Within r2SCAN, monoclinic CaTa2S6 (P21/c) (no spin) is found to have an energy of formation of -1.35 eV per atom.

Within r²SCAN+U, triclinic NiHf2O5 (P-1) is found to have an energy of formation of -3.18 eV per atom.

Within r2SCAN, BaZnSnSe4 (I-4) is found to have an energy of formation of -1.12 eV per atom.

Within r2SCAN, trigonal Mn2CoSi3 (P3) is found to have an energy of formation of -0.37 eV per atom.

tetragonal Zr3NbFe8 (P-4m2) was studied in r²SCAN+rVV10, where its energy of formation equals -0.15 eV per atom.

Within r2SCAN, monoclinic Ca2TiGeO6 (P21/c) is found to have an energy of formation of -2.98 eV per atom.

Tl2HgCd3Te5 (Pm) was studied in r²SCAN+rVV10, where its energy of formation equals -0.38 eV per atom.

monoclinic GaTiO3 (C2/m) was studied in r²SCAN+U, where its energy of formation equals -2.67 eV per atom.

monoclinic ZnAl2SnO5 (Cm) was studied in r²SCAN+rVV10, where its energy of formation equals -2.55 eV per atom.

monoclinic Co2InAlO6 (P21/c) was studied in r²SCAN+U, where its energy of formation equals -1.90 eV per atom.

Within r²SCAN+rVV10, orthorhombic Cr2Se2S (Pbcn) is found to have an energy of formation of -0.88 eV per atom.

Within r2SCAN, monoclinic Cu2Al2O5 (P2/c) is found to have an energy of formation of -2.14 eV per atom.

Sr3MgAs2F4 (R3m) was studied in r²SCAN+rVV10, where its energy of formation equals -2.86 eV per atom.

Within r2SCAN, hexagonal CaGa2P2 (P63/mmc) is found to have an energy of formation of -0.81 eV per atom.

tetragonal K2Na3B3 (I4/mmm) (no spin) was studied in r2SCAN, where its energy of formation equals 0.01 eV per atom.

Within r2SCAN, NaAgCuAuS2 (Fddd) is found to have an energy of formation of -0.49 eV per atom.